First-principles data

When rock-salt OZn (uniaxial strain ε = -1% along [111]) is calculated with HSE06+BSE, the n_BSE(589 nm) is 2.208. In experiments on unstrained OZn (P63mc), the refractive index is 2.029 (at 589 nm).